First-principles data

Boltzmann equation in r2SCAN+rVV10, with Pb's mass set to 72.6 predicts that PbSi3Te4 in R3m (temperature: 300, mass of: Pb, mass: 72.6) has an orientation-averaged phonon thermal conductivity at room temperature from the Boltzmann transport equation using r²SCAN and a modified mass for one element of 1.25 W/(m·K), a phonon thermal conductivity κ$_{ph}$ in the highest-κ direction at room temperature, from the Boltzmann equation with r2SCAN and a modified mass for one element of 1.30 W/(m·K), a lattice thermal conductivity along the least conductive direction at room temperature (BTE, r2SCAN, one element's atomic mass modified) of 1.16 W/(m·K), a lattice thermal conductivity anisotropy κ$_{max}$/κ$_{min}$ at room temperature with one element's mass changed (BTE, r2SCAN) of 1.12, an isotopically pure average lattice thermal conductivity at room temperature (r2SCAN, BTE, one element's mass changed) of 1.26 W/(m·K) and a r²SCAN BTE mode-averaged phonon linewidth normalized by frequency at room temperature with mass substitution on one element of 5.47 %.